[HSE06] ScK2P2S7 [No. 2]: calculated band-gap energy = 3.24 eV
[r2SCAN+U] NiSeO3·2H2O [No. 14]: V_zz at the Ni nucleus = -2.80 ×10²¹ V/m², EFG asymmetry parameter η at the Ni site = 0.58, absolute value of the nuclear quadrupole coupling constant of nickel = 11.0 MHz, highest nuclear quadrupole resonance frequency of nickel = 5.79 MHz, V_zz at the Se nucleus = -35.4 ×10²¹ V/m², EFG asymmetry parameter η at the Se site = 0.09
[r2SCAN] SnLa3LiS7 [No. 173]: 11 component of the elastic stiffness tensor in Voigt notation = 101 GPa, 12 component of the elastic stiffness tensor in Voigt notation = 34.6 GPa, 13 component of the elastic stiffness tensor in Voigt notation = 47.9 GPa, 33 component of the elastic stiffness tensor in Voigt notation = 57.9 GPa, 44 component of the elastic stiffness tensor in Voigt notation = 36.8 GPa
[r2SCAN] MnScP [No. 189]: 11 component of the elastic stiffness tensor in Voigt notation = 221 GPa, 12 component of the elastic stiffness tensor in Voigt notation = 50.2 GPa, 13 component of the elastic stiffness tensor in Voigt notation = 75.8 GPa, 33 component of the elastic stiffness tensor in Voigt notation = 193 GPa, 44 component of the elastic stiffness tensor in Voigt notation = 104 GPa
[r2SCAN+rVV10] CoOs(NH3)6(SCN)6 [No. 2], 189Os Mössbauer parameters: osmium isomer shift δ_IS (rel. to Ir-189 source) = 1.03 mm/s
[r2SCAN] W4V5Nb2 [No. 2]: reflectivity at 450 nm = 55 %, reflectivity at 550 nm = 57 %, reflectivity at 633 nm = 58 %, reflectivity at 650 nm = 59 %
[HSE06] AgSe2Cl [No. 14]: calculated band-gap energy = 2.33 eV
[r2SCAN] NiPdAs4 [P21/c]: L* (CIELAB colour) = 81, CIE a* = 1, CIELAB b* = -2, C* (CIELAB color) = 2
[r2SCAN] Ni2ThP2 [No. 62]: L* (CIELAB colour) = 72, CIE a* = -1, CIELAB b* = -2, C* (CIELAB color) = 2
[r2SCAN] PaCaLi2F8 [No. 82]: mean atoms-in-molecules (AIM) basin volume for Li = 3.1 Å3, mean atoms-in-molecules (AIM) basin volume for Ca = 11.2 Å3, mean atoms-in-molecules (AIM) basin volume for Pa = 16.0 Å3, mean atoms-in-molecules (AIM) basin volume for F = 14.7 Å3
[r2SCAN] ScMgPd [P-62m]: interband ε_2 at 0.5 eV = 112, interband ε_2 at 0.75 eV = 61, interband ε_2 at 1 eV = 31, interband ε_2 at 1.25 eV = 22, interband ε_2 at 1.5 eV = 23, interband ε_2 at 2 eV = 12
[r2SCAN] In2AgLa3 [No. 123]: ρ × λ (worst axis) = 22.0 ×10⁻¹⁶ Ω m², degree of transport spin polarisation = -13 %
[r2SCAN] Ca2Ir3Sn5 [Cmc21]: N(E_F) with SOC = 0.52 per eV per atom
[r2SCAN] BiAuCa4 [No. 11]: bare intraband plasma frequency ħω_p = 1.79 eV, lowest bare plasma energy over all polarisations = 1.41 eV, lowest-energy plasmon = 10.67 eV, LSPR quality factor −ε′/ε″ (λ = 633 nm) = 0.06, solar energy absorption of an opaque layer = 50 %, T_vis of a 10 nm film = 41 %
[r2SCAN] GaRh2Mg2Sc5 [No. 127]: real part of the dielectric function at 633 nm = -2.5, imaginary dielectric function ε_2(633 nm) = 15
[r2SCAN+rVV10] NbTe3 [No. 11]: calculated band-gap energy = 0.00 eV